With r2SCAN+rVV10, we obtain for a surface Ru atom (bonded to 9 Ru, and to Cl of the adsorbate; level with the adsorbate-free surface's top heavy atom; one of 3 alike) beside the adsorbed product of the step MoO2Cl2 → MoO2Cl* + Cl* on bare Ru(0001) surface (coverage 0.99 per nm²) (remark: the product may have lower forms) a shortest Ru–Ru bond length of 2.56 Å, a Ru-Ru bond length (max) of 2.74 Å and a Ru–Cl bond length to the adsorbate of 2.48 Å.